[DFT-r2SCAN] monoclinic ordered AgAlSe₀.₅S₁.₅ (space group No. 5), neutral Al vacancy (V_{Al}), at the Al-rich extreme (remark: ends as Ag on Al's site beside a vacancy of Ag): formation enthalpy = 5.50 eV
[DFT-r2SCAN] orthorhombic FeIrRh₂ (space group No. 65): quadrupole asymmetry parameter for iron = 0.50, quadrupole asymmetry parameter for rhodium = 0.03, iridium electric field gradient (V_zz) = -3.10 ×10²¹ V/m², quadrupole asymmetry parameter for iridium = 0.17
[r2SCAN + spin-orbit coupling] MoCrRuPt (space group Pmmm): magnetocrystalline anisotropy energy per unit volume = 6.45 MJ/m³, magnetocrystalline anisotropy (MCA) = 2.3 meV per magnetic atom, μ₀H_a = 49 T, magnetic hardness parameter κ = 8.58, BH_max limit = 22 kJ/m³
[HSE06 + spin-orbit coupling] orthorhombic Ba₅In₄S₇Te₄ (space group No. 44), electron transport: maximum PF/τ at 300 K with a Seebeck coefficient of at least 100 μV/K in magnitude = 2.2 ×10¹⁰ W/(m K² s), maximum PF/τ at 600 K with a Seebeck coefficient of at least 100 μV/K in magnitude = 8.8 ×10¹⁰ W/(m K² s), maximum PF/τ at 900 K with a Seebeck coefficient of at least 100 μV/K in magnitude = 22 ×10¹⁰ W/(m K² s)
[r2SCAN with hybrid band edges] a-TiO₂ on InAlAs₂ (remark: a learned potential made the glass; this method failed its lab check): conduction-band offset ΔE_c (TiO₂ relative to InAlAs₂) = 0.384 eV
[DFT-r2SCAN] Rb3Hg2Cl2F5 (space group I4/mmm): mercury electric field gradient (V_zz) = -11.7 ×10²¹ V/m², quadrupole asymmetry parameter for mercury = 0.00, magnitude of e²qQ/h at the Hg site = 109 MHz, highest ν_NQR(Hg) = 54.6 MHz
[HSE06 + spin-orbit coupling] monoclinic BiO₆ScSr₂ (space group No. 14), hole carriers: (PF/τ)_max (300 K) = 34 ×10¹⁰ W/(m K² s), (PF/τ)_max (600 K) = 43 ×10¹⁰ W/(m K² s), (PF/τ)_max (900 K) = 45 ×10¹⁰ W/(m K² s)
[r2SCAN+rVV10] F4̄3m BAs(111)B/P6₃/mmc InSe(0001) interface: interfacial dipole = 0.40 eV
[DFT-HSE06] rhombohedral perovskite AlLaO₃, Hf–Hf complex (Hf_{Al}–Hf_{Al}) (remark: the host may rearrange around Hf_Al–Hf_Al(0)): transition level ε(+2/0) measured from the VBM = 4.90 eV, transition level ε(+2/0) measured down from the CBM = 0.56 eV
[HSE06 + spin-orbit coupling] rhombohedral As₂Ge₃Te₆ (space group No. 160), hole carriers: S at carrier concentration 1e+18 cm⁻³ and T = 300 K = 46 μV K⁻¹, S at carrier concentration 1e+19 cm⁻³ and T = 300 K = 47 μV K⁻¹, S at carrier concentration 1e+20 cm⁻³ and T = 300 K = 45 μV K⁻¹, S at carrier concentration 1e+21 cm⁻³ and T = 300 K = 7 μV K⁻¹
[HSE06 + spin-orbit coupling] monoclinic BaO₃PdSr (space group No. 12): intrinsic σ/τ along the most conductive axis at 900 K = 0.00031 ×10¹⁸ per Ω m s, undoped electrical conductivity over relaxation time along the second principal axis at 900 K = 9.3e-06 ×10¹⁸ per Ω m s, intrinsic conductivity per relaxation time σ/τ at 900 K along the least conductive axis = 1.9e-06 ×10¹⁸ per Ω m s
[r2SCAN + spin-orbit coupling] orthorhombic Co₃Pt (space group No. 47): μ_orb of Pt (spins ∥ b) = 0.085 Bohr magnetons, orbital contribution to the Pt magnetic moment with spins oriented along the c axis = 0.095 Bohr magnetons
[DFT-r2SCAN] melilite-type Be₂GeO₇Sm₂ (remark: signs depend on the cell's orientation): linear electrooptic coefficient r63 (ionic term) = -0.02 pm/V, linear electrooptic coefficient r41 (ionic term) = 0.05 pm/V
[r2SCAN + spin-orbit coupling] WCrAl (space group Pnma): magnetocrystalline anisotropy energy per unit volume = 1.11 MJ/m³, magnetocrystalline anisotropy (MCA) = 0.30 meV per magnetic atom
[DFT-r2SCAN] CaMg2(PO4)2 (space group P-3), at 300 K: four-phonon percentage of the total scattering rate of heat-carrying phonons = 11, percentage of κ_lat carried by phonon coherences = 10
[r2SCAN with HSE06 band edges] cubic Ba₂InNbO₆ (space group No. 225), Ti atom occupying a Nb lattice site (Ti_{Nb}) (remark: further charges may be stable): transition level ε(+1/0) measured from the VBM = 0.90 eV
[DFT-HSE06] trigonal IO₆PtSr (space group No. 149): max abs(m) in O atomic spheres = 0.13 Bohr magnetons
[r2SCAN shifted to the HSE06 gap] trigonal ordered K₁.₅Na₀.₅BO₃ (space group No. 164): 589 nm absorption coefficient due to k-conserving transitions = 9.4 per μm
[r2SCAN shifted to the HSE06 gap] hexagonal Cr₃KS₃ (space group No. 176): 589 nm absorption coefficient due to k-conserving transitions = 7.6 per μm
[DFT-r2SCAN] tetragonal Fe₃O₁₂RuSr₄ (space group No. 123): θ_CW = 164 K
[HSE06 + spin-orbit coupling] orthorhombic As₂BaSrZn (space group No. 36): intrinsic S_bb(600 K) = 8 μV K⁻¹
[r2SCAN + spin-orbit coupling] orthorhombic As₃CoMn₃Rh₂ (space group No. 38): magnetocrystalline anisotropy energy per unit volume = 1.04 MJ/m³, magnetocrystalline anisotropy (MCA) = 0.21 meV per magnetic atom, μ₀H_a = 2.8 T, magnetic hardness parameter κ = 1.23, BH_max limit = 172 kJ/m³
[r2SCAN+U] monoclinic Li₄NiO₆Sb (space group No. 5): energy offset ΔE to the next same-spin valence band = 0.62 eV
[DFT-r2SCAN] tetragonal Au₂EuGe₂ (space group No. 139): magnitude of e²qQ/h at the Au site = 67.6 MHz, highest ν_NQR(Au) = 33.8 MHz